First-principles data

Task: estimate the GGA-PBE result for CrFe3P2 (space group Pm).
Answer: largest spin moment on one atom 2.000 μB